Simulation summary

SiGe (P63/mmc) by optB88-vdW -> cell volume per atom 19.2 Å^3/atom
InGa3S4 (P3m1), on the lattice of InGa3Se4 by HSE06@PBE -> calculated smallest valence-to-conduction band gap at the same k-point 1.350 eV
Al2AgCuCl8 (P-4) by DFT-PBEsol -> density ρ 2.684 g/cm3, average nearest-neighbor distance 2.200 Å, unit-cell parameter a 5.583 Å, cell length c 10.10 Å, average nearest-neighbor distance at the 4-coordinate Al site 2.157 Å
MgZnGa4O8 (F-43m) by PBEsol+D3(BJ) -> reciprocal of the direction-averaged inverse hole effective mass 2.141 m_0